| Compound | Space group | Theory | Remark | Electron effective mass m* [m_0] |
|---|---|---|---|---|
| BClBrI | No. 11 | r2SCAN+D3(BJ) | - | 2.11 |
| KAgTe | P-6m2 | LDA | doubtful: the gap is so narrow that the bands may be inverted | 0.06 |
| BaMgS2 | Pmmn | vdW-DF3-opt1 | - | 0.49 |
| Ca3PbS4 | No. 123 | PBEsol | - | 0.18 |
| SiGe2S6 | No. 43 | PBEsol | - | 2.47 |
| ordered InP0.2Sb0.8 | No. 82 | LMBJ | - | 0.03 |
| FrFeF6 | No. 166 | PBEsol | doubtful: two programs disagree under PBEsol | 5.12 |
| SbTaO4 | Cmc21 | PBEsol | - | 1.26 |